{"compound": "amorphous mixed oxide of indium, gallium and zinc in the atomic proportions 1:3:2", "system": "O atom (bonded to 1 Ga and 3 Zn; 3.01 Å from the defect) at an O vacancy with one H 2.1 Å away (charge -1; as H on metal; the missing O was bonded to 1 In, 1 Ga and 1 Zn; the metals nearest to the vacant site are Zn at 1.5 Å, Ga at 1.6 Å, In at 2.4 Å, Ga at 3.1 Å and Zn at 3.3 Å)", "method": "HSE06 on r2SCAN geometries", "remark": "such values missed their lab check; a learned potential made the glass; the structure isn't a minimum in HSE06; metals trap two of the electrons, and in HSE06 such forms are almost never as stable as charge +1", "¹⁷O quadrupolar coupling constant C_Q [MHz]": -3.61}